First-principles data

[DFT (r2SCAN)] RhTi3Se6 [P-31m]: bulk elastic modulus = 76 GPa
[r²SCANh] BiTa7V7ReO40 [Cm]: formation energy per atom = -2.64 eV atom⁻¹
[DFT (r2SCAN)] ScHfCu2As3 [R3m], (0001) facet: surface energy γ = 0.64 J/m^2
[hybrid DFT (HSE06)] MgGa2SnN4 [Pc]: computed electronic band gap = 2.58 eV